α-cristobalite SiO2(101) with 4.9 single silanols per nm², band of the Hf-O stretch of OH bonded to Hf (one mode per cell) at the reacting site before the step Hf-O-H* + Zr(NMe2)4 → Hf-O-Zr(NMe2)3* + HNMe2 (earlier: HfCl4 binds at O-H and loses Cl as HCl, then H2O replaces the grafted group's Cl with OH, releasing HCl (three times)), 1.6 nm² cell
functional: GGA-PBEsol
remark: not checked against measurements; less sure, as it couples to atoms that were held; rough, from few k-points
infrared intensity (per cell, summed over both in-plane directions): 180 km/mol